DFT results

When Mg1 O1 (P3m1, no. 156) is calculated with r²SCAN, the n-type DOS effective mass is 0.37 m_0, the effective conduction band density of states (300 K) is 5.6e+18 cm^-3, the energy of the next conduction band above the lowest one is 0.92 eV, the mh is 2.9 m_0, the valence-band density-of-states effective mass is 4.5 m_0 and the effective density of states in the valence band at 300 K is 2.4e+20 cm^-3.
We ran r²SCAN on Si1 V1 (P2_13, no. 198) and found that its number of electrons in occupied 3d states per V atom is 4.1, its occupied V 3d band center relative to the Fermi level is -1.82 eV, its number of electrons in occupied 3p states per Si atom is 2.9 and its occupied Si 3p band center relative to the Fermi level is -3.64 eV.
When CuHPO4 (R-3) is calculated with r²SCAN, the energy above the ground-state hull is 0.0 meV/atom, the cohesive energy (E_coh) is 4.65 eV atom⁻¹ and the mass per unit volume is 3.21 g/cc.
When Hf1 Pd4 Sn1 Zn2 (P4/mmm, no. 123) is calculated with r²SCAN, the number of electrons in occupied 5d states per Hf atom is 2.9, the occupied Hf 5d band center relative to the Fermi level is -3.22 eV, the number of electrons in occupied 4d states per Pd atom is 9.4, the occupied Pd 4d band center relative to the Fermi level is -3.77 eV, the number of electrons in occupied 3d states per Zn atom is 10 and the occupied Zn 3d band center relative to the Fermi level is -7.61 eV.
When Mn1 O9 P3 Tl1 (Pnma, no. 62) is calculated with r2SCAN+U shifted to the HSE06 gap, the n(0) is 1.64, the high-frequency dielectric constant ε∞ is 2.68, the optical constant n at 589 nm is 1.66, the long-wavelength birefringence is 0.025, the 589 nm birefringence is 0.026 and the Abbe value is 52.
We ran r²SCAN on K2 O6 Pa1 Ta1 (P4mm, no. 99) and found that its principal component of the electric field gradient at the potassium site is -0.83 ×10²¹ V/m², its quadrupole asymmetry parameter for potassium is 0.64, its magnitude of the K quadrupole coupling constant is 1.20 MHz, its frequency of the uppermost K NQR line is 0.642 MHz, its principal component of the electric field gradient at the protactinium site is 0.74 ×10²¹ V/m² and its quadrupole asymmetry parameter for protactinium is 0.00.
We ran r²SCAN on Au1 Ca1 Sn1 Zn2 (I4mm, no. 107) and found that its formation energy from the elements is -0.45 eV atom⁻¹.
When C20H13BrO2S (P-1, no. 2) is calculated with r2SCAN+rVV10, the magnitude of the Br quadrupole coupling constant is 550 MHz and the frequency of the uppermost Br NQR line is 275 MHz.
We ran r²SCAN on Ir3 Mg2 Nb2 (R-3m, no. 166) and found that its interband contribution to ε2 at 3 eV is 19 and its interband contribution to ε2 at 5 eV is 13.
When La2IrPt3Ga4 (P-4m2) is calculated with r²SCAN, the Bader partial charge averaged over La sites is 1.67 e, the Bader partial charge averaged over Ir sites is -0.98 e, the Bader partial charge averaged over Pt sites is -1.37 e and the Bader partial charge averaged over Ga sites is 0.43 e.
We ran r²SCAN on Ag3 Mg2 Zn4 (C2/m, no. 12) and found that its elastic shear modulus is 21.7 GPa, its modulus of elasticity in tension is 59.9 GPa, its Poisson's coefficient ν is 0.38, its mass per unit volume is 7.25 g/cc, its bulk modulus −V(∂P/∂V) is 81.3 GPa and its universal elastic anisotropy index is 15.
We ran r²SCAN on Y2Fe6Co6P7 (P-6) (remark: metallic, and in good metals electrons carry most of the heat) and found that its Pugh's ratio B/G is 1.52, its longitudinal speed of sound is 6.63 km s⁻¹, its shear wave velocity is 3.93 km s⁻¹, its average sound speed v_avg is 4.35 km s⁻¹, its TD is 566 K and its minimum lattice thermal conductivity κ_min is 1.5 W/(m K).